Calculated properties

When Ti at the Si position neighboring Be at the Si position (Ti_Si–Be_Si) in 4H-SiC (4H polytype, charge 0, spin 1, on the hexagonal site of Si and the quasi-cubic site of Si, about Cs symmetry, nucleus: C with 4 Si at 1.89 to 1.90 Å, 3.01 Å from the atom with the most spin, mean of 2 alike) is calculated with HSE06, the smallest-magnitude principal component of the carbon-13 HFC tensor is 0.52 MHz, the principal ¹³C hyperfine coupling constant of intermediate magnitude is 0.79 MHz, the principal ¹³C hyperfine coupling constant of largest magnitude is 12.2 MHz and the core polarisation term of the ¹³C isotropic HFCC is -4.38 MHz.
We ran HSE06 on Be on C's site next to Ge on C's site in C (Fd-3m) (charge -1, spin 1/2, about C3v symmetry, nucleus: C with 4 C at 1.53 to 1.56 Å, 3.77 Å from the atom with the most spin, mean of 3 alike) and found that its smallest-magnitude principal component of the carbon-13 HFC tensor is 16.2 MHz, its principal ¹³C hyperfine coupling constant of intermediate magnitude is 16.4 MHz, its principal ¹³C hyperfine coupling constant of largest magnitude is 25.1 MHz and its core polarisation term of the ¹³C isotropic HFCC is -1.87 MHz.